Simulation summary

Q: What does PBEsol+D3(BJ) give for AlGaMgSe₃Te (P1, triclinic) (remark: doubtful)?
A: The CBM effective mass is 0.20 m_e.

Q: What does r2SCAN+rVV10 give for CoBaTe₂O₈ (C2/m, monoclinic)?
A: The CBM effective mass is 0.51 m_e.

Q: What does WC give for HgCd₃SeS₃ (Amm2, orthorhombic)?
A: The CBM effective mass is 0.06 m_e.

Q: What does HSE06 give for BiLaK₂Se₄ (P2/m, monoclinic) (remark: doubtful)?
A: The CBM effective mass is 0.30 m_e.

Task: estimate the r²SCAN result for CdZn₃As₄O₁₄ (P1, triclinic).
Answer: CBM effective mass 0.31 m_e

Task: estimate the LDA result for Zr4N4BrClI2 (Fmm2).
Answer: CBM effective mass 0.41 m_e

Q: What does N12 give for an atomically thin sheet of ZrS₂ (R-3m, rhombohedral) (1-layer)?
A: The CBM effective mass is 0.53 m_e.

Q: What does HSE06 give for In8Ga4Sb9P3 (Fmm2)?
A: The CBM effective mass is 0.03 m_e.

Task: estimate the PBEsol result for AlGa₄BAs₄Sb₂ (Cm, monoclinic).
Answer: CBM effective mass 0.05 m_e

Task: estimate the PBEsol result for Au₄Rb₃Cs (R-3m, rhombohedral) (remark: doubtful: the gap is so narrow that the bands may be inverted).
Answer: CBM effective mass 0.22 m_e

Task: estimate the rVV10 result for a sheet of orthorhombic CuGeO3 (Pmma) (1 layer) (remark: not the ground state; doubtful: the gap is so narrow that the bands may be inverted).
Answer: CBM effective mass 3.16 m_e

Q: What does r2SCAN+rVV10 give for an atomically thin sheet of Pb₂GeBr₆ (P-31m, trigonal) (thickness of 2 layers)?
A: The CBM effective mass is 0.32 m_e.

Task: estimate the HSE06 result for TiMnRhGe (F-43m).
Answer: CBM effective mass 3.57 m_e

Q: What does r²SCAN give for Cd₃Zn₂MgSeSTe₄ (Cm, monoclinic)?
A: The CBM effective mass is 0.12 m_e.

Q: What does PBEsol give for AuAgK₂C₄ (Pmmm, orthorhombic)?
A: The CBM effective mass is 0.30 m_e.

Q: What does HSE06 give for AgBaI₃ (C2/m, monoclinic)?
A: The CBM effective mass is 0.29 m_e.

Task: estimate the PBEsol result for AlGa₂ScN₄ (Ama2, orthorhombic).
Answer: CBM effective mass 0.42 m_e

Q: What does PBEsol give for TaScO₄ (P2₁, monoclinic)?
A: The CBM effective mass is 1.94 m_e.

Task: estimate the SCAN+rVV10 result for In₂Ba₂O₅ (C2/m, monoclinic).
Answer: CBM effective mass 0.32 m_e

Q: What does r²SCAN give for Hf₂La₂O₅Se₂ (I4/mmm, tetragonal)?
A: The CBM effective mass is 0.61 m_e.

Q: What does r²SCAN give for Be2MgZn5S8 (Amm2)?
A: The CBM effective mass is 0.25 m_e.

Task: estimate the r²SCAN result for IrCoSb₂P₂ (Pc, monoclinic).
Answer: CBM effective mass 0.49 m_e

Task: estimate the HSE06+D3(BJ) result for an atomically thin sheet of PtSnHfSe₆ (R3, rhombohedral) (1-layer).
Answer: CBM effective mass 0.98 m_e

Task: estimate the LDA result for Al₂GaIn₂As₅ (C2, monoclinic).
Answer: CBM effective mass 0.04 m_e

Task: estimate the r²SCAN result for Ti₂Zr₂Ca₂SrBaO₁₂ (R3m, rhombohedral).
Answer: CBM effective mass 1.04 m_e

Q: What does r2SCAN+SOC give for Ta2Pt2AlIn (P-4m2)?
A: The CBM effective mass is 0.26 m_e.

Task: estimate the PBEsol result for CdK₂Cl₄ (C2/m, monoclinic).
Answer: CBM effective mass 0.42 m_e

Task: estimate the r²SCAN result for Ba₃GeO (I4/mcm, tetragonal) (remark: doubtful: the gap is so narrow that the bands may be inverted).
Answer: CBM effective mass 0.13 m_e

Q: What does r2SCAN+D3(BJ) give for an atomically thin sheet of AsS₂ (C2, monoclinic) (thickness of 2 layers)?
A: The CBM effective mass is 1.33 m_e.

Q: What does BEEF-vdW give for MgBaAsH (P4/nmm, tetragonal)?
A: The CBM effective mass is 0.60 m_e.

Task: estimate the HSE06+D3(BJ) result for Al₄Se₃S₃ (Cm, monoclinic).
Answer: CBM effective mass 0.49 m_e

Q: What does PBEsol give for Au₄K₄SeS₇ (Imm2, orthorhombic)?
A: The CBM effective mass is 0.65 m_e.